Within HSE06-D3(BJ)//r2SCAN+rVV10, the etch step (*O)2SiF(OH) + HF(g) + HF(g) → (*O)SiF2(OH) + *OH + HF(g) (HF breaking the Si-O back bond, with a second HF as the proton's relay) on amorphous SiO2 with 4.1 OH per nm² (at a site where one Si atom starts bonded to F at 1.59, O at 1.59, O at 1.61, O at 1.63 Å, 1.45 nm² cell) (remark: not checked against measurements; one patch of a glass that a learned potential made; one site of one small amorphous model; the reference surface relaxed to a lower form; the surface is metastable, as it has a lower form) is found to have a ΔE<sub>co</sub>-ads of the two molecules prior to reaction (negative means binding) of -1.06 eV, an energy of reaction between the separated reactants and the separated products of -0.20 eV, an energy of reaction at the most favorable site found, from isolated reactants to desorbed products of -0.62 eV and a ΔE<sub>rxn</sub> (separated reactants → adsorbed products, before desorption) of -0.86 eV.

Within RPBE//r2SCAN+rVV10, the etch step (*N)2(*NH)Si(NH2) + HF(g) + NH3(g) → (*N)2SiF(NH2)···*NH2 + NH3(g) (HF adding across the Si-N back bond (to *NH), with NH3 as the proton's relay) on β-Si<sub>3</sub>N<sub>4</sub>(0001) terminated with 6.0 NH<sub>2</sub>/nm² and 6.0 NH/nm² (1.50 nm² cell) (remark: not checked against measurements) is found to have a ΔE<sub>co</sub>-ads of the two molecules prior to reaction (negative means binding) of -0.63 eV, an energy of reaction between the separated reactants and the separated products of 0.87 eV, a ΔE<sub>rxn</sub> (separated reactants → adsorbed products, before desorption) of 0.83 eV and a product desorption energy of 0.03 eV.

The etch step (*Si)2(*SiH)SiF + HF(g) + H2O(g) → (*Si)(*SiH)SiF2 + *SiH + H2O(g) (HF breaking the Si-Si back bond, with H2O as the proton's relay; biaxially strained by -2%) on Si(100)(2×1) with two H atoms per dimer (one on each Si) (1.14 nm² cell) was studied in RPBE//r2SCAN+rVV10 (remark: not checked against measurements), where its pre-reaction coadsorption energy of the two molecules (negative values indicate binding) equals -0.23 eV, its net energy change from isolated reactants to isolated products equals -0.28 eV, its ΔE (separated reactants → adsorbed products) equals -0.10 eV and its desorption energy of the gas-phase product equals -0.18 eV.

Within RPBE//r2SCAN+rVV10, the etch step (*C)3SiH + HF(g) + H2O(g) → (*C)3SiF + H2(g) + H2O(g) (HF replacing H, with H2O as the proton's relay) on H-covered 4H-SiC(0001) with one adatom bound to each topmost Si (0.98 nm² cell) (remark: not checked against measurements; on the hexagonally stacked one of this polytype's two terraces) is found to have a pre-reaction coadsorption energy of the two molecules (negative values indicate binding) of -0.28 eV, a net energy change from isolated reactants to isolated products of -1.12 eV, a ΔE (separated reactants → adsorbed products) of -1.14 eV and an E<sub>des</sub> (both gaseous products together) of 0.02 eV.

Within ωB97M-V//r2SCAN+rVV10, the etch step *In + *PH + HF(g) + NH3(g) → *In-F + *PH-H + NH3(g) (HF splitting its H-F bond over In and PH, with NH3 as the proton's relay) on InP(100)-(2×2), ending in P dimers with one H each (1.39 nm² cell) (remark: not checked against measurements) is found to have a ΔE<sub>co</sub>-ads of the two molecules prior to reaction (negative means binding) of -1.12 eV, an energy of reaction between the separated reactants and the separated products of -0.58 eV, a ΔE<sub>rxn</sub> (separated reactants → adsorbed products, before desorption) of -0.86 eV and a product desorption energy of 0.29 eV.

The etch step (*Ge)3GeH + H2O(g) + H2O(g) → (*Ge)3Ge(OH) + H2(g) + H2O(g) (H2O replacing H, with a second H2O as the proton's relay) on (111) surface of germanium with every outermost atom terminated by a single hydrogen atom (1.25 nm² cell) was studied in HSE06-D3(BJ)//r2SCAN+rVV10 with a CCSD(T) cluster correction (remark: not checked against measurements), where its pre-reaction coadsorption energy of the two molecules (negative values indicate binding) equals -0.43 eV, its net energy change from isolated reactants to isolated products equals 0.07 eV, its ΔE (separated reactants → adsorbed products) equals -0.31 eV and its E<sub>des</sub> (both gaseous products together) equals 0.37 eV.

Within RPBE//r2SCAN+rVV10, the etch step *GaF2 + *N + HF(g) + H2O(g) → *GaF2-F + *N-H + H2O(g) (HF splitting its H-F bond over GaF2 and N, with H2O as the proton's relay) on GaN(0001), with three F for every four top Ga atoms (1.05 nm² cell) (remark: not checked against measurements; the polar slab has an unscreened field) is found to have a ΔE<sub>co</sub>-ads of the two molecules prior to reaction (negative means binding) of -1.88 eV.

Within r2SCAN+rVV10, the etch step (*Si)2Ge(OH)2 + H2O(g) + H2O(g) → (*Si)Ge(OH)3 + *SiH + H2O(g) (H2O breaking the Ge-Si back bond, with a second H2O as the proton's relay; once the site has reacted with 1 H2O) on Si0.5Ge0.5(100)-(2×1), with one H on each dimer atom (at the Ge that starts bonded to O at 1.79, O at 1.81, Si at 2.40 and Si at 2.41 Å, whose 2.40 Å bond breaks, 1.22 nm² cell) (remark: not checked against measurements; one random arrangement of the alloy) is found to have a pre-reaction coadsorption energy of the two molecules (negative values indicate binding) of -1.12 eV, a net energy change from isolated reactants to isolated products of 0.02 eV, an energy of reaction for the most favourable site examined, with reactants and products at infinite separation of -0.06 eV, a ΔE (separated reactants → adsorbed products) of -0.48 eV and a desorption energy of the gas-phase product of 0.50 eV.

The etch step *SnF + *O + HF(g) + HF(g) → *SnF-F + *O-H + HF(g) (HF splitting its H-F bond over SnF and O, with a second HF as the proton's relay) on fluorinated rutile SnO2(110), with 4.7 terminal F and 4.7 bridging F per nm² (1.29 nm² cell) was studied in rev-vdW-DF2//r2SCAN+rVV10 (remark: not checked against measurements; sensitive to the slab's thickness), where its pre-reaction coadsorption energy of the two molecules (negative values indicate binding) equals -0.76 eV.

Within rev-vdW-DF2//r2SCAN+rVV10, the etch step *Hf + *OH + HF(g) + H2O(g) → *Hf-F + H2O(g) + H2O(g) (HF turning OH into H2O, with H2O as the proton's relay) on hydroxylated m-HfO<sub>2</sub>(-111) with 2.3 terminal and 2.3 bridging OH/nm² (1.31 nm² cell) (remark: not checked against measurements) is found to have a ΔE<sub>co</sub>-ads of the two molecules prior to reaction (negative means binding) of -2.00 eV, an energy of reaction between the separated reactants and the separated products of -0.19 eV, an energy of reaction at the most favorable site found, from isolated reactants to desorbed products of -0.52 eV and a ΔE<sub>rxn</sub> (separated reactants → adsorbed products, before desorption) of -2.40 eV.

Within HSE06-D3(BJ)//r2SCAN+rVV10, the etch step *TiF + *O + HF(g) + HF(g) → *TiF-F + *O-H + HF(g) (HF splitting its H-F bond over TiF and O, with a second HF as the proton's relay) on F-terminated rutile TiO<sub>2</sub>(110) with terminal and bridging fluorine densities of 5.2 and 5.2 nm⁻², respectively (1.15 nm² cell) (remark: not checked against measurements; sensitive to the slab's thickness; the surface is metastable, as it has a lower form) is found to have a ΔE<sub>co</sub>-ads of the two molecules prior to reaction (negative means binding) of -0.60 eV, an energy of reaction between the separated reactants and the separated products of 0.87 eV and a ΔE<sub>rxn</sub> (separated reactants → adsorbed products, before desorption) of 0.56 eV.